First-principles data

1. amorphous HfO2 between TaN(001) electrodes, Ta atom (bonded to 6 N at 2.16 to 2.37 Å; 4.4 Å into the electrode from the electrode's outer plane) in a stack: PBEsol ΔSCF on r2SCAN geometries (remark: atoms' shifts narrowly missed their lab check; one small model of the interface) shift in Ta 4f core-electron binding energy (CEBE) on going from TaF5 gas (vacuum-level zero) to the solid (Fermi-level zero) -11.35 eV, Ta 4f core-level shift relative to the mean binding energy inside the electrode -0.02 eV, tantalum 4f binding energy shift excluding final-state screening, measured from the average line inside the electrode -0.02 eV, final-state effect on the tantalum 4f binding energy relative to the average inside the electrode 0.00 eV
2. a-Al2O3 between two TaN(001) contacts (4.8 extra O/nm²), Ta atom (bonded to 1 O at 1.85 Å and 5 N at 2.06 to 2.31 Å; in the electrode's outer plane) in a stack: r2SCAN ΔSCF (remark: atoms' shifts narrowly missed their lab check; one small model of the interface; the stack has a lower, rebuilt form) shift in Ta 4f core-electron binding energy (CEBE) on going from TaF5 gas (vacuum-level zero) to the solid (Fermi-level zero) -10.95 eV, Ta 4f core-level shift relative to the mean binding energy inside the electrode 0.79 eV